Relaxed structures from a DFT study of interstitial H near the interface of SiO2 on Si(001)

They can include metastable forms and reference structures, such as a clean host or a free molecule. Learned potentials proposed many of the starting structures, and made any amorphous part.

A periodic cell (H7O86Si166, charge -1), relaxed in r2SCAN:
259
Lattice="12.1738 0 0 0 12.1738 0 -0.3008 0.1299 29.8115" pbc="T T T"
O 0.957 8.324 0.009
O 5.976 6.069 0.114
Si 9.37 11.255 0.102
O 3.824 1.389 0.221
Si 2.46 8.944 0.368
Si 2.27 0.928 0.533
O 10.423 10.087 0.47
Si 4.484 5.549 0.632
Si 11.725 7.67 0.635
Si 7.125 10.567 0.625
Si 5.3 1.931 0.697
Si 11.917 3.908 0.726
Si 7.464 6.618 0.677
Si 9.567 3.284 0.888
O 9.892 0.293 1.028
Si 2.335 10.978 1.66
Si 3.523 7.345 1.808
Si 6.126 0.084 1.918
Si 1.124 2.435 1.948
Si 7.209 8.592 1.933
Si 10.91 9.433 1.916
Si 8.422 4.965 2.036
Si 12.11 5.864 1.984
Si 4.827 3.74 2.073
Si 9.671 1.397 2.218
Si 4.182 11.561 3.135
Si 5.328 8.012 3.234
Si 0.526 10.417 3.15
Si 2.926 3.142 3.315
Si 1.776 6.644 3.252
Si 9.046 9.097 3.329
Si 7.813 0.692 3.432
Si 11.591 1.786 3.448
Si 6.651 4.285 3.41
Si 10.256 5.554 3.387
Si 1.133 8.552 4.536
Si 3.553 1.219 4.557
Si 6 6.183 4.638
Si 4.759 9.807 4.623
Si 10.885 3.68 4.694
Si 2.374 4.922 4.719
Si 8.45 10.965 4.668
Si -0.037 12.108 4.715
Si 7.212 2.483 4.788
Si 9.662 7.346 4.756
Si 1.788 0.609 6.014
Si 5.338 1.834 6.018
Si 0.531 4.309 6.045
Si 4.211 5.531 6.037
Si 11.532 7.973 6.015
Si 2.938 9.159 5.968
Si 6.602 10.371 6.008
Si 10.272 11.558 6.042
Si 9.072 3.073 6.078
Si 7.809 6.739 6.055
Si 9.679 1.23 7.396
Si 1.152 2.456 7.365
Si 4.784 3.677 7.379
Si 8.437 4.905 7.41
Si -0.064 6.138 7.388
Si 3.576 7.357 7.375
Si 7.214 8.562 7.407
Si 10.889 9.758 7.415
Si 2.366 10.967 7.38
Si 5.993 12.196 7.378
Si 7.832 0.639 8.732
Si 11.504 1.859 8.742
Si 2.965 3.079 8.739
Si 10.279 5.523 8.745
Si 1.763 6.727 8.745
Si 4.18 11.575 8.748
Si 6.609 4.273 8.756
Si 5.398 7.94 8.765
Si 9.053 9.146 8.769
Si 0.539 10.395 8.757
Si -0.064 0.055 10.117
Si 3.57 1.248 10.094
Si 7.242 2.461 10.113
Si 10.906 3.694 10.104
Si 2.381 4.9 10.111
Si 5.996 6.094 10.131
Si 9.646 7.304 10.132
Si 1.132 8.548 10.092
Si 4.796 9.767 10.115
Si 8.447 10.999 10.099
Si 5.401 1.849 11.449
Si 2.959 9.137 11.441
Si 1.754 0.663 11.486
Si 9.072 3.104 11.466
Si 0.576 4.277 11.472
Si 4.18 5.495 11.52
Si 7.826 6.677 11.507
Si 11.488 7.921 11.456
Si 6.623 10.397 11.46
Si 10.271 11.628 11.457
Si 9.693 1.301 12.823
Si -0.026 6.098 12.815
Si 7.2 8.549 12.786
Si 10.843 9.763 12.764
Si 2.345 10.96 12.768
Si 6.012 12.224 12.826
Si 1.196 2.488 12.898
Si 4.817 3.642 12.856
Si 8.455 4.864 12.922
Si 3.541 7.348 12.854
Si 9.002 9.198 14.118
Si 0.512 10.314 14.086
Si 4.157 11.551 14.127
Si 7.843 0.753 14.163
Si 11.505 1.91 14.22
Si 10.365 5.504 14.196
Si 5.386 7.977 14.163
Si 3.059 3.018 14.296
Si 6.59 4.227 14.288
Si 1.748 6.693 14.253
Si 9.732 7.403 15.435
Si 8.387 11.069 15.435
Si -0.082 12.148 15.403
Si 5.986 6.169 15.496
Si 4.792 9.781 15.546
Si 3.618 1.101 15.622
Si 2.512 4.898 15.618
Si 1.065 8.539 15.565
Si 10.932 3.714 15.663
Si 7.171 2.395 15.759
Si 7.953 6.604 16.658
Si 10.302 11.444 16.719
Si 1.803 0.092 16.779
Si 2.855 9.337 16.823
Si 6.456 10.934 16.774
Si 8.897 3.562 16.927
Si 11.261 8.458 16.892
Si 5.561 1.052 17.005
Si 0.694 4.33 16.955
Si 4.321 5.575 17.031
O 8.288 5.073 17.124
O 10.752 9.96 17.245
O 2.349 10.812 17.303
O 0.404 5.777 17.639
H 4.817 4.339 17.706
H 10.06 0.161 17.884
O 7.863 7.644 17.909
O 1.277 0.758 18.155
O 1.077 3.337 18.181
O 3.094 8.414 18.168
O 6.893 10.169 18.167
O 11.34 7.844 18.397
O 9.212 3.121 18.464
Si 4.168 7.296 18.683
Si 7.049 8.693 18.826
Si 11.695 6.347 18.875
Si 1.6 2.066 19.037
O 10.345 5.483 18.991
O 5.56 8.081 18.972
Si 4.634 1.348 19.213
O 3.218 2.171 19.196
Si 9.718 4.137 19.648
O 4.365 12.014 19.789
O 5.623 2.154 20.205
O 0.387 6.357 20.209
O 3.748 6.701 20.153
O 7.864 8.855 20.2
O 0.822 1.892 20.419
O 10.92 3.415 20.396
O 8.471 4.609 20.534
H 2.189 10.96 20.559
O 6.106 5.702 20.809
Si 3.503 11.376 21.038
O 10.621 0.878 21.137
O 8.001 1.51 21.067
O 8.685 11.232 21.064
Si 11.6 2.194 21.22
H 2.401 7.948 21.151
Si 4.742 6.336 21.415
Si 6.561 2.046 21.53
Si 8.171 9.773 21.508
Si 7.302 4.921 21.585
Si 9.129 0.505 21.66
Si 0.539 6.909 21.725
O 4.279 10.104 21.667
O 1.687 8.05 21.787
O 3.356 0.344 22.177
O 6.71 3.526 22.16
O 11.324 7.582 22.182
O 5.103 7.7 22.193
O 6.788 9.806 22.341
O 4.026 5.245 22.36
O 9.326 9.17 22.432
O 5.859 1.071 22.632
H 9.808 2.819 22.558
O 0.864 5.622 22.623
Si 5.293 9.255 22.585
O -0.125 2.665 22.69
O 7.751 5.864 22.815
Si 4.329 1.135 23.194
O 3.891 2.681 23.161
O 8.994 0.472 23.275
O 10.121 4.899 23.277
Si 10.388 8.305 23.262
Si 10.822 3.414 23.593
Si 3.846 4.222 23.609
Si 8.964 5.776 23.905
Si 0.977 5.158 24.171
O 9.548 7.262 24.176
O 5.011 9.422 24.181
O 2.441 4.479 24.334
O 11.304 9.201 24.262
O 11.232 0.215 24.493
Si 9.796 0.965 24.592
O -0.169 4.159 24.629
O 4.221 0.437 24.662
O 5.021 4.476 24.712
O 10.078 2.526 24.798
O 1.656 12.025 24.929
O 1.004 6.54 25.048
O 4.849 7.031 25.108
O 8.377 5.17 25.284
Si 5.449 8.493 25.439
O 7.071 8.497 25.621
Si 0.187 12.179 25.603
Si 3.05 12.262 25.725
O 8.986 0.446 25.884
Si 4.944 5.609 25.863
Si 11.19 9.408 25.87
O 9.597 9.479 26.15
O -0.219 10.769 26.343
Si 1.069 7.316 26.448
O 2.247 8.442 26.434
O 0.301 1.321 26.581
Si 8.078 9.269 26.634
O 2.903 1.359 26.734
Si 7.743 5.068 26.745
O 11.854 8.143 26.66
O 3.253 10.958 26.66
O 3.663 5.3 26.782
O 6.263 5.719 26.785
O 4.792 8.952 26.854
O 7.429 10.738 26.867
O 7.466 3.535 27.173
Si 3.278 9.432 27.186
Si 8.251 12.095 27.185
Si 1.553 1.925 27.441
O 1.768 3.541 27.616
O 1.357 6.201 27.619
O 7.238 1.019 27.797
Si 2.464 5.011 27.808
O 8.716 5.843 27.797
O 8.17 8.456 28.031
Si 7.28 2.514 28.398
O 9.32 11.751 28.359
Si 8.733 7.137 28.795
O 2.973 9.356 28.786
O 1.274 1.224 28.887
H -0.151 4.278 29.131
O 5.891 2.639 29.249
H 6.022 10.475 29.205
O 3.152 5.146 29.282
O 10.262 7.404 29.336
O 8.555 2.789 29.353

A periodic cell (H7O86Si166, charge -1), relaxed in r2SCAN:
259
Lattice="12.1738 0 0 0 12.1738 0 -0.3008 0.1299 29.8115" pbc="T T T"
O 0.964 8.335 0.009
O 5.977 6.074 0.115
Si 9.363 11.263 0.107
O 3.834 1.404 0.2
Si 2.467 8.949 0.382
Si 2.283 0.938 0.524
O 10.425 10.103 0.472
Si 4.484 5.558 0.639
Si 11.726 7.691 0.636
Si 7.122 10.57 0.629
Si 5.315 1.945 0.672
Si 11.921 3.921 0.72
Si 7.463 6.613 0.693
Si 9.571 3.295 0.881
O 9.884 0.309 1.022
Si 2.342 10.991 1.659
Si 3.524 7.351 1.818
Si 6.13 0.099 1.911
Si 1.13 2.444 1.937
Si 7.211 8.595 1.936
Si 10.914 9.45 1.919
Si 8.422 4.963 2.044
Si 12.107 5.877 1.978
Si 4.835 3.742 2.066
Si 9.672 1.411 2.215
Si 0.531 10.431 3.15
Si 4.187 11.574 3.132
Si 5.33 8.019 3.239
Si 2.93 3.148 3.308
Si 1.772 6.651 3.253
Si 9.048 9.106 3.329
Si 7.814 0.703 3.43
Si 11.595 1.795 3.441
Si 6.65 4.287 3.415
Si 10.258 5.561 3.386
Si 1.133 8.561 4.534
Si 3.554 1.227 4.555
Si 6 6.188 4.639
Si 4.76 9.818 4.621
Si 10.888 3.687 4.692
Si 2.374 4.927 4.715
Si 8.45 10.974 4.665
Si -0.036 12.12 4.712
Si 7.212 2.488 4.792
Si 9.662 7.354 4.755
Si 1.788 0.618 6.012
Si 5.337 1.84 6.019
Si 0.532 4.315 6.044
Si 4.209 5.538 6.036
Si 11.532 7.981 6.014
Si 2.938 9.168 5.966
Si 6.602 10.379 6.006
Si 10.273 11.566 6.039
Si 9.075 3.08 6.076
Si 7.81 6.745 6.054
Si 9.681 1.236 7.393
Si 1.153 2.463 7.364
Si 4.783 3.685 7.378
Si 8.438 4.912 7.409
Si -0.063 6.145 7.387
Si 3.574 7.365 7.373
Si 7.212 8.569 7.404
Si 10.886 9.765 7.413
Si 2.363 10.974 7.377
Si 5.992 12.202 7.376
Si 7.832 0.644 8.727
Si 11.504 1.865 8.74
Si 2.965 3.087 8.738
Si 10.279 5.531 8.745
Si 1.762 6.736 8.746
Si 4.177 11.58 8.744
Si 6.608 4.28 8.753
Si 5.396 7.948 8.764
Si 9.05 9.153 8.768
Si 0.537 10.401 8.755
Si -0.068 0.06 10.114
Si 3.569 1.253 10.089
Si 7.243 2.464 10.106
Si 10.906 3.7 10.102
Si 2.381 4.907 10.111
Si 5.994 6.101 10.128
Si 9.644 7.313 10.133
Si 1.129 8.556 10.093
Si 4.79 9.775 10.114
Si 8.441 11.005 10.097
Si 5.403 1.85 11.439
Si 2.955 9.145 11.443
Si 1.753 0.666 11.48
Si 9.07 3.107 11.461
Si 0.576 4.285 11.471
Si 4.18 5.502 11.519
Si 7.821 6.685 11.506
Si 11.484 7.932 11.458
Si 6.615 10.406 11.458
Si 10.264 11.633 11.453
Si 6.003 0.059 12.829
Si 9.685 1.303 12.821
Si 4.823 3.641 12.843
Si -0.027 6.107 12.812
Si 7.188 8.558 12.783
Si 10.838 9.775 12.767
Si 2.341 10.968 12.771
Si 1.193 2.488 12.889
Si 8.454 4.867 12.914
Si 3.539 7.355 12.855
Si 8.99 9.206 14.112
Si 0.508 10.326 14.091
Si 4.151 11.557 14.136
Si 7.834 0.759 14.167
Si 11.5 1.911 14.212
Si 10.362 5.508 14.187
Si 5.38 7.988 14.17
Si 3.065 3.01 14.274
Si 6.592 4.228 14.28
Si 1.746 6.7 14.252
Si 9.719 7.407 15.418
Si 8.37 11.072 15.437
Si -0.092 12.159 15.414
Si 5.986 6.167 15.484
Si 3.603 1.108 15.63
Si 10.932 3.713 15.648
Si 2.526 4.884 15.585
Si 1.053 8.548 15.564
Si 4.778 9.791 15.562
Si 7.166 2.403 15.765
Si 7.95 6.6 16.65
Si 10.286 11.443 16.717
Si 1.779 0.122 16.81
Si 2.829 9.362 16.832
Si 6.449 10.935 16.794
Si 8.907 3.564 16.923
Si 0.702 4.341 16.914
Si 11.241 8.455 16.879
Si 5.546 1.062 17.013
Si 4.31 5.585 17.004
O 8.306 5.078 17.132
O 10.736 9.96 17.238
O 2.322 10.838 17.327
O 0.437 5.839 17.48
H 4.805 4.352 17.689
H 10.043 0.156 17.885
O 7.847 7.642 17.896
O 1.259 0.81 18.188
O 1.047 3.399 18.209
O 3.069 8.428 18.159
O 6.906 10.171 18.185
O 11.3 7.817 18.365
O 9.237 3.116 18.458
Si 4.136 7.295 18.659
Si 11.811 6.347 18.811
Si 7.027 8.677 18.823
O 10.519 5.375 18.906
O 5.528 8.096 18.935
Si 1.578 2.129 19.059
Si 4.611 1.369 19.222
O 3.194 2.203 19.245
Si 9.723 4.174 19.62
O 4.338 12.033 19.801
O 0.653 6.426 20.021
O 3.762 6.615 20.075
O 5.624 2.159 20.209
O 7.833 8.791 20.212
O 8.44 4.737 20.398
O 0.78 1.988 20.459
O 10.725 3.373 20.56
H 2.136 11.037 20.583
O 6.088 5.757 20.85
O 10.6 0.824 21.112
O 8.002 1.444 21.06
O 8.712 11.119 21.106
Si 3.469 11.413 21.051
Si 11.53 2.164 21.218
H 11.051 6.04 21.414
Si 4.665 6.345 21.396
Si 6.581 2.057 21.516
Si 7.323 4.978 21.527
Si 8.127 9.673 21.543
Si 9.116 0.412 21.626
Si 0.264 6.67 21.647
O 4.185 10.123 21.708
H 1.78 8.324 21.883
O 1.781 7.379 22.045
O 6.814 3.542 22.102
O 11.614 8.103 22.082
O 3.358 0.39 22.185
O 5.021 7.707 22.188
O 4.031 5.201 22.339
O 6.707 9.815 22.298
O 9.183 9.026 22.551
Si 5.222 9.251 22.581
O 5.872 1.122 22.651
O 0.63 5.373 22.669
O 11.755 2.531 22.774
O 7.867 5.869 22.767
O 9.036 0.507 23.243
Si 4.341 1.153 23.212
O 3.874 2.686 23.224
Si 10.507 8.342 23.188
O 9.98 4.473 23.272
Si 3.873 4.241 23.619
Si 9.074 5.681 23.831
Si 11.026 3.432 23.915
O 9.952 7.021 23.987
Si 1.038 5.219 24.19
O 4.991 9.424 24.189
O 11.209 9.286 24.322
O 2.489 4.538 24.377
O 11.277 0.167 24.498
Si 9.832 0.879 24.589
O 4.239 0.419 24.665
O 5.068 4.488 24.704
O 10.094 2.45 24.811
O -0.052 4.174 24.845
O 1.023 6.606 25.026
O 1.677 11.967 24.975
O 4.839 7.034 25.115
O 8.472 5.245 25.275
Si 5.445 8.494 25.437
O 7.071 8.502 25.616
Si 0.209 12.141 25.642
Si 3.081 12.252 25.745
O 8.999 0.362 25.855
Si 4.981 5.613 25.862
Si 11.158 9.409 25.924
O 9.576 9.434 26.261
Si 1.092 7.351 26.443
O 2.257 8.489 26.442
O -0.247 10.773 26.415
O 0.32 1.329 26.562
O 2.919 1.374 26.719
Si 7.799 5.107 26.721
O 11.866 8.145 26.675
Si 8.037 9.26 26.679
O 3.308 10.979 26.713
O 3.73 5.271 26.81
O 6.319 5.751 26.75
O 4.811 8.945 26.866
O 7.399 10.738 26.891
O 7.515 3.569 27.144
Si 3.307 9.444 27.212
Si 8.244 12.086 27.181
Si 1.572 1.934 27.435
O 1.785 3.549 27.609
O 1.401 6.21 27.582
O 7.259 1.058 27.738
Si 2.495 5.015 27.804
O 8.753 5.87 27.797
O 8.081 8.446 28.078
Si 7.3 2.544 28.367
O 9.308 11.761 28.36
Si 8.725 7.147 28.816
O 2.998 9.35 28.807
O 1.286 1.224 28.873
H -0.15 4.291 29.124
O 5.907 2.651 29.217
H 6.019 10.483 29.209
O 8.566 2.805 29.337
O 3.147 5.156 29.291
O 10.255 7.449 29.335

A periodic cell (H7O86Si166, charge -1), relaxed in r2SCAN:
259
Lattice="12.1738 0 0 0 12.1738 0 -0.3008 0.1299 29.8115" pbc="T T T"
O 0.963 8.321 0.003
O 5.973 6.058 0.102
Si 9.363 11.241 0.115
O 3.822 1.384 0.208
Si 2.459 8.943 0.405
Si 2.272 0.917 0.54
O 10.428 10.084 0.479
Si 4.482 5.54 0.632
Si 11.722 7.666 0.627
Si 7.121 10.557 0.634
Si 5.302 1.921 0.689
Si 11.917 3.903 0.732
Si 7.464 6.6 0.665
Si 9.568 3.279 0.89
O 9.884 0.297 1.014
Si 2.332 10.976 1.684
Si 3.522 7.332 1.82
Si 6.124 0.078 1.922
Si 1.127 2.43 1.948
Si 7.213 8.575 1.929
Si 10.914 9.423 1.923
Si 8.422 4.959 2.037
Si 12.108 5.863 1.982
Si 4.83 3.73 2.069
Si 9.67 1.391 2.217
Si 4.184 11.559 3.148
Si 5.333 8.003 3.238
Si 0.522 10.412 3.166
Si 2.929 3.137 3.317
Si 1.771 6.638 3.26
Si 9.047 9.089 3.331
Si 7.813 0.688 3.434
Si 11.591 1.781 3.448
Si 6.651 4.281 3.412
Si 10.255 5.553 3.388
Si 1.136 8.548 4.547
Si 3.556 1.219 4.566
Si 6.003 6.178 4.644
Si 4.765 9.802 4.629
Si 10.888 3.678 4.695
Si 2.376 4.917 4.724
Si 8.451 10.961 4.67
Si -0.038 12.108 4.724
Si 7.215 2.481 4.791
Si 9.664 7.343 4.763
Si 1.79 0.61 6.022
Si 5.343 1.836 6.025
Si 4.213 5.531 6.043
Si 11.534 7.971 6.025
Si 2.943 9.158 5.977
Si 6.606 10.37 6.015
Si 10.271 11.557 6.049
Si 9.076 3.074 6.081
Si 0.532 4.307 6.05
Si 7.813 6.738 6.063
Si 9.683 1.231 7.401
Si 1.156 2.457 7.374
Si 4.79 3.68 7.387
Si 8.443 4.906 7.417
Si -0.059 6.136 7.398
Si 3.582 7.358 7.385
Si 7.22 8.564 7.416
Si 10.89 9.758 7.423
Si 2.37 10.969 7.387
Si 5.998 12.198 7.384
Si 7.838 0.644 8.738
Si 11.506 1.862 8.75
Si 2.97 3.084 8.745
Si 6.616 4.277 8.764
Si 10.283 5.525 8.756
Si 1.768 6.729 8.755
Si 5.405 7.944 8.776
Si 9.057 9.15 8.783
Si 0.541 10.399 8.763
Si 4.185 11.579 8.755
Si -0.062 0.06 10.125
Si 3.579 1.255 10.101
Si 7.254 2.465 10.121
Si 10.911 3.697 10.117
Si 2.391 4.904 10.122
Si 6.007 6.099 10.141
Si 9.652 7.308 10.145
Si 1.135 8.554 10.098
Si 4.803 9.774 10.125
Si 8.452 11.008 10.111
Si 2.962 9.145 11.444
Si 1.759 0.674 11.488
Si 5.415 1.853 11.453
Si 9.078 3.112 11.484
Si 0.583 4.286 11.482
Si 4.194 5.496 11.53
Si 7.834 6.681 11.525
Si 11.494 7.93 11.468
Si 6.628 10.409 11.474
Si 10.272 11.644 11.472
Si 6.023 0.067 12.845
Si -0.02 6.107 12.826
Si 7.205 8.559 12.795
Si 10.843 9.776 12.771
Si 2.352 10.973 12.768
Si 9.7 1.316 12.852
Si 1.2 2.494 12.905
Si 4.851 3.644 12.864
Si 8.467 4.871 12.946
Si 3.546 7.354 12.853
Si 9.006 9.206 14.132
Si 0.516 10.341 14.083
Si 4.159 11.565 14.135
Si 7.846 0.775 14.198
Si 11.511 1.951 14.248
Si 10.381 5.512 14.219
Si 5.384 7.99 14.166
Si 3.083 3.014 14.278
Si 6.613 4.222 14.322
Si 1.762 6.694 14.257
Si 9.74 7.413 15.449
Si -0.087 12.172 15.409
Si 5.999 6.186 15.493
Si 1.073 8.56 15.544
Si 8.385 11.075 15.45
Si 3.613 1.113 15.632
Si 2.548 4.881 15.597
Si 4.793 9.795 15.552
Si 10.947 3.749 15.715
Si 7.224 2.415 15.827
Si 7.957 6.61 16.667
Si 10.301 11.459 16.727
Si 1.783 0.125 16.799
Si 2.842 9.374 16.813
Si 6.454 10.939 16.792
Si 11.281 8.485 16.878
Si 5.56 1.06 17.008
Si 0.745 4.356 16.959
Si 4.332 5.585 17.018
Si 8.953 3.595 17.06
O 8.241 5.078 17.116
O 10.763 9.978 17.256
O 2.334 10.843 17.316
O 0.641 5.865 17.583
H 4.835 4.366 17.72
H 10.06 0.175 17.892
O 7.854 7.655 17.917
O 1.251 0.794 18.181
O 1.079 3.385 18.233
O 3.074 8.443 18.152
O 6.88 10.173 18.194
O 11.418 7.856 18.37
O 9.31 3.206 18.556
O 10.533 5.35 18.601
Si 4.135 7.311 18.655
Si 11.787 6.333 18.757
Si 7.022 8.685 18.831
O 5.53 8.082 18.971
Si 1.583 2.098 19.068
Si 4.609 1.327 19.206
O 3.201 2.17 19.24
Si 9.76 4.428 19.8
O 4.32 11.997 19.799
O 3.67 6.748 20.13
O 5.618 2.107 20.198
O 8.146 4.475 20.246
O 0.398 6.31 20.155
O 7.816 8.813 20.227
O 0.815 1.923 20.48
O 10.818 3.362 20.466
H 2.117 10.993 20.571
H 10.059 5.52 20.813
O 5.98 5.726 20.796
H 2.391 7.897 21.049
Si 3.442 11.383 21.042
O 7.992 1.474 21.119
O 8.685 11.142 21.135
O 10.596 0.831 21.17
Si 11.54 2.172 21.184
Si 7.205 4.892 21.448
Si 4.637 6.364 21.399
Si 6.54 2.037 21.524
Si 0.504 6.928 21.634
Si 8.1 9.697 21.553
Si 9.103 0.436 21.657
O 4.182 10.099 21.693
O 1.735 7.971 21.75
O 11.339 7.732 22.022
O 6.644 3.524 22.148
O 3.32 0.347 22.192
O 5.006 7.697 22.228
O 3.917 5.249 22.32
O 6.695 9.806 22.337
O 5.837 1.069 22.64
O 0.695 5.674 22.646
O 9.168 9.038 22.551
Si 5.204 9.255 22.601
O 11.778 2.59 22.746
O 7.782 5.813 22.667
Si 4.31 1.131 23.193
O 3.851 2.674 23.166
O 9.911 4.464 23.212
Si 10.381 8.219 23.204
O 9.008 0.501 23.28
Si 3.821 4.224 23.567
Si 8.928 5.606 23.784
Si 10.984 3.454 23.857
O 9.754 6.973 24.037
Si 1.02 5.293 24.17
O 11.259 9.113 24.247
O 4.957 9.428 24.207
O 2.402 4.485 24.284
O 11.277 0.173 24.472
Si 9.836 0.891 24.595
O 4.22 0.439 24.668
O -0.137 4.309 24.744
O 4.994 4.503 24.66
O 10.11 2.467 24.794
O 1.11 6.646 25.04
O 1.677 11.961 24.965
O 4.781 7.041 25.131
O 8.32 5.131 25.209
Si 5.411 8.493 25.452
O 7.038 8.477 25.614
Si 0.203 12.117 25.614
Si 3.071 12.256 25.747
Si 4.912 5.601 25.843
Si 11.155 9.348 25.849
O 9.044 0.4 25.896
O 9.563 9.408 26.119
O -0.255 10.714 26.323
Si 1.091 7.352 26.486
O 2.234 8.502 26.514
O 0.299 1.281 26.572
Si 8.045 9.25 26.629
O 2.895 1.374 26.723
Si 7.727 5.071 26.697
O 6.242 5.708 26.747
O 11.836 8.107 26.661
O 3.299 10.988 26.722
O 3.643 5.239 26.759
O 7.424 10.734 26.837
O 4.798 8.951 26.886
O 7.472 3.544 27.163
Si 8.259 12.075 27.186
Si 3.303 9.463 27.251
Si 1.544 1.903 27.451
O 1.733 3.525 27.619
O 1.359 6.187 27.605
O 8.712 5.879 27.713
O 7.263 1.028 27.761
Si 2.455 4.987 27.809
O 8.141 8.463 28.038
Si 7.288 2.517 28.387
O 9.311 11.715 28.362
Si 8.726 7.132 28.773
O 3.008 9.38 28.845
O 1.271 1.191 28.886
H -0.159 4.276 29.135
O 5.896 2.619 29.233
H 6.031 10.475 29.204
O 8.562 2.796 29.341
O 3.152 5.135 29.272
O 10.255 7.404 29.318
